{"compound": "Si", "system": "Au-Bi pair (Au_Si–Bi_Si), net spin 0 μB at charge 0 and 1 μB at charge -1", "method": "r2SCAN meta-GGA", "remark": "the spin is unsure; such barriers missed their lab check, and real ones can be far lower", "classical capture barrier from the configuration-coordinate curves (electron capture at charge 0) [eV]": 0.08, "Marcus capture barrier (electron capture at charge 0) [eV]": 0.08, "Marcus capture barrier (hole capture at charge -1) [eV]": 0.60}
{"compound": "cubic BAs", "space_group": "F-43m", "system": "Ni on B's site, net spin 2 μB at charge -1 and 1 μB at charge -2", "method": "DD-r2SCAN", "remark": "such barriers missed their lab check, and real ones can be far lower", "Marcus capture barrier (electron capture at charge -1) [eV]": 0.01}